First-principles data

Task: estimate the DFT-r2SCAN result for an O atom (bonded to 3 Ga; 2.57 Å from the defect) at interstitial H (charge +1; as a hydroxyl; nearest metals Ga at 2.4 Å, Ga at 2.5 Å, Ga at 2.6 Å, Ga at 2.6 Å and Ga at 2.7 Å) in amorphous Ga2O3 (remark: not checked against measurements; a learned potential made the glass; without the cell's charged background, about 0.2 eV higher per unit of positive charge; with the core hole its sign may differ).
Answer: initial-state O 1s binding-energy shift (relative to its element's mean in the defect-free film) 0.43 eV and initial-state O 1s binding-energy shift (relative to the same atom without the defect) 0.16 eV

Task: estimate the HSE06 ΔSCF on r2SCAN geometries result for a Zn atom (neighbours O at 1.91, 1.91 and 1.93 Å; H at 1.66 Å; nearest metal In at 2.87 Å; 1.66 Å from the defect) at interstitial H (charge -1; as H on metal; nearest metals Zn at 1.7 Å, In at 2.0 Å, Zn at 2.7 Å, In at 2.8 Å and In at 3.2 Å) in a-In-Zn-O (cation ratio In:Zn = 2:1) (remark: not checked against measurements; a learned potential made the glass; usually not the lowest form at this charge; without the cell's charged background, about 0.2 eV higher per unit of positive charge).
Answer: core-level Zn 2p binding-energy shift (relative to its element's mean in the defect-free film) -0.31 eV

Task: estimate the RPBE result for the bcc Nb(110) / bcc W(110) junction (listed from the bottom up, strained by up to 2.1%, close-packed rows parallel) (remark: the same calculation in r2SCAN missed its lab check; an idealized interface).
Answer: work of adhesion (between the lower Nb and the upper W) 5.33 J/m²

Task: estimate the HSE06 on r2SCAN geometries result for an O atom (bonded to 3 In and 1 Ga; 3.58 Å from the defect) at an O vacancy (charge 0; the missing O was bonded to 4 In; nearest metals In at 1.6 Å, In at 2.0 Å, In at 2.2 Å, In at 2.6 Å and Ga at 3.7 Å) in amorphous In-Ga-Zn oxide (In:Ga:Zn = 4:1:1) (remark: such values missed their lab check; a learned potential made the glass; it may ionize in a larger cell).
Answer: quadrupole coupling C_Q of ¹⁷O 2.89 MHz